DFT results

1. the second transition state in the aqueous oxidation of the Si-B bond of SiF3-BH3⁻ (a cluster model of boron-doped silicon) by peracetic acid, 3 further explicit waters, etchant at 1 mol/L, multistep oxidation; at this point: B-O forms, Si-B breaks, O-O breaks and H transfer: B3LYP-D4/C-PCM d(Si–B) for the bond to the leaving group 2.052 angstrom, abs(ν_imag) 477 1/cm